| crystal | case | functional | remark | base-10 logarithm of the forward reaction rate constant in s⁻¹ at 200 °C | base-10 logarithm of the forward reaction rate constant in s⁻¹ at 300 °C | base-10 logarithm of the forward reaction rate constant in s⁻¹ at 400 °C |
|---|---|---|---|---|---|---|
| MoF5(ads) → MoF4(ads) + F(ads) on Mo(110) at an O precoverage of 10.7 nm⁻² | surface cell area 1.12 nm² | harmonic transition-state theory on r2SCAN+rVV10//rev-vdW-DF2 | the same calculation in rev-vdW-DF2 missed its lab check on clean surfaces' barriers; the layer rearranges into a higher form than its reference, and a lower one may exist; an adsorbed state may be short-lived; it may split as it lands; the layer has a lower arrangement that the search missed; the barrier may be too high, as the path starts above the reactants' lowest state; may be too fast, as any rise to the separated fragments isn't counted | 0.7 | 2.7 | 4.2 |